Computed values

TaMoCN (#31) was studied in revTPSS, where its density of states within about 0.2 eV of the Fermi level equals 0.383 states/eV per atom.
Within r2SCAN+SOC, ZrVGe (#139) is found to have a density of states within about 0.2 eV of the Fermi level of 0.503 states/eV per atom.
Within hybrid DFT (HSE06), MoPt3 (#59) ((100) in-plane biaxial strain of +1.6%) (remark: doubtful: the k-mesh, or the interpolation on it, may be too coarse) is found to have a density of states within about 0.2 eV of the Fermi level of 0.549 states/eV per atom.
ZrTiPbN2 (#63) was studied in DFT (PBEsol), where its density of states within about 0.2 eV of the Fermi level equals 0.309 states/eV per atom.
MoRu4Co (#146) was studied in r2SCAN+rVV10, where its density of states within about 0.2 eV of the Fermi level equals 1.160 states/eV per atom.
Within DFT (r2SCAN), Ba3Ca (P-6m2) is found to have a density of states within about 0.2 eV of the Fermi level of 1.485 states/eV per atom, a Drude plasma energy (mean over directions) of 1.914 eV, a Drude plasma energy (in the basal plane) of 1.893 eV, a Drude plasma energy (along c) of 1.955 eV, a resistivity times mean free path, ρλ (mean over directions) of 34.90 10⁻¹⁶ Ω m² and a resistivity times mean free path, ρλ (in the basal plane) of 36.83 10⁻¹⁶ Ω m².
Within vdW-DF3-opt1, vanadium diboride (#166) (+1.6% [0001] uniaxial strain, lateral dimensions fixed) is found to have a density of states within about 0.2 eV of the Fermi level of 0.206 states/eV per atom.
HfTi3N4 (Pmmm) was studied in MS-PBEl, where its density of states within about 0.2 eV of the Fermi level equals 0.377 states/eV per atom.
Within DFT (PBEsol), MoRu5 (#189) is found to have a density of states within about 0.2 eV of the Fermi level of 0.780 states/eV per atom.
Within DFT-LDA, MgZrRu4 (F-43m) is found to have a density of states within about 0.2 eV of the Fermi level of 1.107 states/eV per atom.
Within hybrid DFT (HSE06), Ca2Au (#64) (uniaxially strained by -0.5% along [100]) is found to have a density of states within about 0.2 eV of the Fermi level of 0.618 states/eV per atom.
SnPt2Se6 (P-3m1) (+0.5% biaxial strain in the (0001) plane) was studied in OFR2, where its density of states within about 0.2 eV of the Fermi level equals 0.110 states/eV per atom.
MgHfCu2Ga2 (#164) was studied in WC+SOC, where its density of states within about 0.2 eV of the Fermi level equals 0.282 states/eV per atom.
Within vdW-DF-C09, CdPt5P (#123) (lattice parameters set to MgPt5P values) is found to have a density of states within about 0.2 eV of the Fermi level of 0.450 states/eV per atom.
Within DFT (PBEsol), Hf4ZnSnC2 (#187) is found to have a density of states within about 0.2 eV of the Fermi level of 0.453 states/eV per atom, a shear modulus (Hill average) of 86.53 GPa, a Young's modulus (Hill average) of 215.3 GPa, an elastic constant C11 of 282.4 GPa, an elastic constant C12 of 82.51 GPa and an elastic constant C13 of 73.74 GPa.
VRhCo4 (#216) was studied in r2SCAN+rVV10 (remark: doubtful), where its density of states within about 0.2 eV of the Fermi level equals 0.943 states/eV per atom, its spin polarisation near the Fermi level equals -50.23 % and its largest spin moment on one atom equals 1.910 μB.